| crystal | theory | remark | minimum energy thermochemically required for the reaction at 0 K [eV] |
|---|---|---|---|
| the gas-phase dissociative ionization e⁻ + TiPh(OMe)3 → Ti(OMe)3 + Ph⁺ + 2 e⁻ | PBE0-D3(BJ)//ωB97X-D3(BJ) | not checked against measurements | 11.02 |